Simulation summary

## cubic Cu (copper) (Fm-3m, No. 225), atomic N adsorbate on the (111)-oriented surface, surface: vicinal (557) (no reconstruction), step: type A (close-packed, square microfacet), terrace width: 12.4 Å, coverage: 1 N per 7.6 Å of step, site: terrace-center fcc, coordination: 3 terrace Cu
GGA-PBEsol results
remark: converged only to about 0.04 eV
work-function shift Δφ with respect to the clean surface: 0.21 eV